[HISS] MnPbAl2 in I4/mmm, on the lattice of MnGaAl2: net magnetization = 0.9 μB/atom
[DFT (PBEsol)] SrMn2Sb2 in P-3m1 (remark: not the ground state): net magnetization = 1.3 μB/atom